DFT results

Ba2 Ca1 O6 Ru1 in I4/m by PBEsol+DMFT (remark: not the ground state) -> largest lasting moment of a d shell in the paramagnet 1.318 μB, largest instantaneous moment of a d shell 2.041 μB
Ge4 La2 Mn1 Zn3 in P-4m2 by PBEsol+DMFT -> largest lasting moment of a d shell in the paramagnet 3.400 μB, largest instantaneous moment of a d shell 3.560 μB
langasite-type Sr3Fe3Si2SbO14 by PBEsol+DMFT (remark: not the ground state) -> largest lasting moment of a d shell in the paramagnet 4.698 μB, largest instantaneous moment of a d shell 4.726 μB
L21 MnCu2In by PBEsol+DMFT -> largest lasting moment of a d shell in the paramagnet 3.573 μB, largest instantaneous moment of a d shell 3.695 μB
Co1 Ni2 Si4 V2 in P3m1 by PBEsol+DMFT -> largest lasting moment of a d shell in the paramagnet 0.942 μB, largest instantaneous moment of a d shell 2.140 μB, mass enhancement of the quasiparticles 1.683
Ga1 Ir2 Ni4 Si1 in P-4m2, point defect Ge_Si, site fraction 1/4 by PBEsol+DMFT -> largest lasting moment of a d shell in the paramagnet 0.270 μB, largest instantaneous moment of a d shell 1.045 μB
VAu3 in P63/mmc, (0001) surface, 9.2 Å film by PBEsol+DMFT (remark: not the ground state) -> largest lasting moment of a d shell in the paramagnet 3.369 μB, largest instantaneous moment of a d shell 3.511 μB
Ag1 Co2 F8 Ga1 in Cmmm by PBEsol+DMFT (remark: not the ground state) -> largest lasting moment of a d shell in the paramagnet 2.956 μB, largest instantaneous moment of a d shell 2.965 μB
La2RhCo3As4 in C222 by PBEsol+DMFT -> largest lasting moment of a d shell in the paramagnet 0.587 μB, largest instantaneous moment of a d shell 1.509 μB
B1 Co2 Fe1 in Pnma, (010) surface, film thickness 9.8 Å by PBEsol+DMFT -> largest lasting moment of a d shell in the paramagnet 1.874 μB, largest instantaneous moment of a d shell 2.380 μB
Cu2GaAlO4 in Pmma, neutral Ga-on-Cu antisite (site 2 of 2), 32-atom cell by PBEsol+DMFT -> largest lasting moment of a d shell in the paramagnet 0.000 μB, largest instantaneous moment of a d shell 0.340 μB
Rh1 Ta1 Zr2 in P4/mmm, (110) surface, film thickness 4.6 Å by PBEsol+DMFT -> largest lasting moment of a d shell in the paramagnet 0.042 μB, largest instantaneous moment of a d shell 1.249 μB, mass enhancement of the quasiparticles 1.013
lithium niobate-type MgTiO3, point defect Ru_Ti, site fraction 1/8 by PBEsol+DMFT -> largest lasting moment of a d shell in the paramagnet 1.726 μB, largest instantaneous moment of a d shell 2.073 μB
Ni1 Pd2 Sc3 in P4/mmm by PBEsol+DMFT -> largest lasting moment of a d shell in the paramagnet 0.056 μB, largest instantaneous moment of a d shell 1.022 μB
BiCrS3 in P-1, Pb substituting for Bi, 1 in 6 by PBEsol+DMFT -> largest lasting moment of a d shell in the paramagnet 3.126 μB, largest instantaneous moment of a d shell 3.332 μB
FeCoNiAl in F-43m, Ir substituting for Co, 1 in 8 by PBEsol+DMFT -> largest lasting moment of a d shell in the paramagnet 2.474 μB, largest instantaneous moment of a d shell 2.698 μB
Cr1 I1 Te2 in C2/m, sheet, thickness of 2 layers by PBEsol+DMFT -> largest lasting moment of a d shell in the paramagnet 3.478 μB, largest instantaneous moment of a d shell 3.676 μB
Co5 Pt1 Rh2 Ru2 in C2/m by PBEsol+DMFT -> largest lasting moment of a d shell in the paramagnet 0.939 μB, largest instantaneous moment of a d shell 1.695 μB, mass enhancement of the quasiparticles 1.910
chalcopyrite MgSiP2 in I-42d, Mo substituting for Mg, 6.25% Mo by PBEsol+DMFT -> largest lasting moment of a d shell in the paramagnet 0.158 μB, largest instantaneous moment of a d shell 1.528 μB
Co1 Pt8 in I4/mmm, (100) surface, film thickness 4.1 Å by PBEsol+DMFT -> largest lasting moment of a d shell in the paramagnet 1.833 μB, largest instantaneous moment of a d shell 2.012 μB
RhBiSe in P213 by PBEsol+DMFT -> largest lasting moment of a d shell in the paramagnet 0.035 μB, largest instantaneous moment of a d shell 1.166 μB
Bi2 Ge1 Mn1 S6 in R3, neutral point defect V_Bi (site 1 of 2), cell size N_atoms = 30 by PBEsol+DMFT (remark: not the ground state; doubtful: the cells may differ in a second way, such as a distortion that only some of them made, so their differences needn't come from the stated change) -> largest lasting moment of a d shell in the paramagnet 4.555 μB, largest instantaneous moment of a d shell 4.608 μB
Al1 Co1 Ir1 Mn1 in F-43m, (110) surface, film thickness 10.3 Å by PBEsol+DMFT -> largest lasting moment of a d shell in the paramagnet 3.710 μB, largest instantaneous moment of a d shell 3.850 μB
γ-Nb4N3, point defect Co_Nb (4-fold site), 12.5% Co substitution by PBEsol+DMFT -> largest lasting moment of a d shell in the paramagnet 1.122 μB, largest instantaneous moment of a d shell 1.631 μB